Simulation summary

Formula & Space group & Case & Method & Remark & Result \\
\hline
Ca-Mg-Pb compound CaMg2Pb & No. 123 & - & WC & - & density of electronic states g(E) within roughly 0.2 eV on either side of the Fermi level 0.545 states/eV per atom; ⟨vF⟩ 6.622 10⁵ m/s \\
AuCu2 & Fm-3m & - & PBE & - & density of electronic states g(E) within roughly 0.2 eV on either side of the Fermi level 0.282 states/eV per atom; ⟨vF⟩ 9.144 10⁵ m/s \\
Fe-Co-Ni compound Fe2CoNi & No. 225 & at 3 gigapascals & vdW-DF-cx & - & density of electronic states g(E) within roughly 0.2 eV on either side of the Fermi level 1.464 states/eV per atom; ⟨vF⟩ 1.995 10⁵ m/s; spin polarisation in the vicinity of the Fermi level -80.03 %; highest spin magnetic moment among all atomic sites 2.643 Bohr magnetons \\
Zr2NO & No. 166 & - & PBEsol & - & density of electronic states g(E) within roughly 0.2 eV on either side of the Fermi level 0.385 states/eV per atom; ⟨vF⟩ 7.175 10⁵ m/s \\
gallium aluminum arsenide GaAl3As4 & No. 25 & - & PBEsol & - & density of electronic states g(E) within roughly 0.2 eV on either side of the Fermi level 0.420 states/eV per atom \\
La-Ir compound LaIr5 & No. 191 & - & vdW-DF2 & - & density of electronic states g(E) within roughly 0.2 eV on either side of the Fermi level 1.469 states/eV per atom \\
HfNbN2 & P4/mmm & +1% uniaxial strain along [100] & PBEsol & - & density of electronic states g(E) within roughly 0.2 eV on either side of the Fermi level 0.426 states/eV per atom; uniaxial stress (tension positive) 2.736 GPa \\
gallium oxide Ga4O & No. 215 & - & PBEsol & - & density of electronic states g(E) within roughly 0.2 eV on either side of the Fermi level 0.630 states/eV per atom \\
Mo-Re compound Mo2Re & No. 69 & +2% (001) biaxial strain, out-of-plane dimension fixed & LDA (VWN) & - & density of electronic states g(E) within roughly 0.2 eV on either side of the Fermi level 0.924 states/eV per atom; ⟨vF⟩ 6.244 10⁵ m/s \\
Ba-Al compound BaAl4 & No. 139 & - & PBE & - & density of electronic states g(E) within roughly 0.2 eV on either side of the Fermi level 0.268 states/eV per atom \\
Mn-Fe-Pd compound MnFePd2 & No. 123 & fixed MnFeNi2 cell & PBE & doubtful & density of electronic states g(E) within roughly 0.2 eV on either side of the Fermi level 1.042 states/eV per atom; ⟨vF⟩ 3.215 10⁵ m/s \\
titanium molybdenum nitride Ti2MoN3 & No. 71 & at 12 gigapascals & PBEsol & - & density of electronic states g(E) within roughly 0.2 eV on either side of the Fermi level 0.435 states/eV per atom \\
NiAs-type ScTe & - & +3% (0001) biaxial strain, out-of-plane dimension fixed & PBE & - & density of electronic states g(E) within roughly 0.2 eV on either side of the Fermi level 0.854 states/eV per atom; E_strained − E_unstrained 17.70 meV per atom; ⟨σ∥⟩ (tension positive) 3.345 GPa \\
W4Te3S5 & - & 2D sheet, biaxially strained in plane by +1.5% & WC & - & density of electronic states g(E) within roughly 0.2 eV on either side of the Fermi level 0.199 states/eV per atom \\
anti-CdI2-type Ti2O & No. 164 & - & LDA & - & density of electronic states g(E) within roughly 0.2 eV on either side of the Fermi level 0.363 states/eV per atom; ⟨vF⟩ 3.601 10⁵ m/s \\
ZrTiGe2Si2 & No. 22 & - & PBE & - & density of electronic states g(E) within roughly 0.2 eV on either side of the Fermi level 0.361 states/eV per atom \\